Computed values

Within r2SCAN with HSE06 band edges, PdTe on GaN(000-1) (remark: this method failed its lab check) is found to have an n-type barrier height of 1.89 eV and a p-type barrier height of 1.26 eV.
cubic Fe(110)/rhombohedral InBO₃(101̄1) was studied in r2SCAN+rVV10 with HSE06 band edges (remark: this method failed a lab check: a barrier's change between two metals on one substrate), where its n-type barrier height equals 1.17 eV and its p-type barrier height equals 3.59 eV.
orthorhombic TiGe₂(010)/rhombohedral KLaS₂(0001) was studied in r2SCAN+rVV10 with HSE06 band edges (remark: this method failed a lab check: a barrier's change between two metals on one substrate), where its n-type barrier height equals 3.08 eV and its p-type barrier height equals 0.37 eV.
VB deposited on GaAs(001) was studied in r2SCAN with HSE06 band edges (remark: this method failed its lab check), where its n-type barrier height equals 0.65 eV and its p-type barrier height equals 0.58 eV.
Within r2SCAN+rVV10 with HSE06 band edges, P6/mmm ThIr5(10-10) on Pmc21 InGaN2(010) [wurtzite (10-10)] (remark: this method failed a lab check: a barrier's change between two metals on one substrate) is found to have an n-type barrier height of 0.25 eV and a p-type barrier height of 1.34 eV.
Within r2SCAN with HSE06 band edges, Ba deposited on Ge(110) is found to have an n-type barrier height of 0.60 eV and a p-type barrier height of 0.06 eV.
the 1L PtS₂/Pb(111) interface was studied in r2SCAN+rVV10 with HSE06 band edges (remark: this method failed a lab check: a barrier's change between two contacts, against spectra), where its n-type barrier height equals 0.79 eV and its p-type barrier height equals 1.86 eV.
Within DFT-HSE06, Bi-for-Si substitution at the C49-TiSi₂(131)//Si(111) interface (1.3×10¹⁴ atoms/cm²) (remark: an idealized interface; the same calculation in r2SCAN failed its lab check) is found to have an electron barrier height of 0.69 eV and a SBH for holes of 0.46 eV.